Pd, neutral lattice vacancy (V_Pd), relative to the pure elements, supercell of 27 atoms by MEAM (force field) -> defect formation energy 1.52 eV; vs lab value: Pd (fcc, Fm-3m): vacancy formation energy = 1.85 eV
GeS, neutral Ge-on-S antisite in a sheet, 32-atom cell, S-rich by PBE -> defect formation energy 2.69 eV
GaAlN2 (P3m1), neutral Al-on-Ga antisite (site 2 of 3), 48-atom cell, from the pure elements by PET-OMat-S (machine-learned potential) -> defect formation energy -1.88 eV
GaAlInN3 (P3m1), neutral aluminum antisite on the gallium site (Al_Ga), relative to the pure elements, supercell of 24 atoms by AM05 (remark: doubtful: it includes the strain energy of another functional's geometry) -> defect formation energy -2.06 eV
6H-GeC, neutral carbon antisite on the germanium site (C_Ge) (site 1 of 3), C-rich environment, 36 atoms per supercell by PBEsol (remark: doubtful: it includes the strain energy of another functional's geometry) -> defect formation energy 3.35 eV
WMoSe3Te (P3m1), neutral Li interstitial, 24-atom cell, from the pure elements by PBEsol (remark: doubtful: it includes the strain energy of another functional's geometry) -> defect formation energy -0.06 eV
MgZnTe2 (P3m1), neutral Zn vacancy (site 2 of 2), 32-atom cell, from the pure elements by MACE-MPA-0 (machine-learned potential) -> defect formation energy 1.89 eV
In3Ga2As5 (Cm), neutral Ga-on-In antisite (site 2 of 3), 30-atom cell, from the pure elements by LDA (remark: doubtful: it includes the strain energy of another functional's geometry) -> defect formation energy -0.14 eV